WTaS$_{3}$Se [#8] by PBE+D3(BJ) → average distance from the Ta site to its 6 nearest neighbors 2.481 Å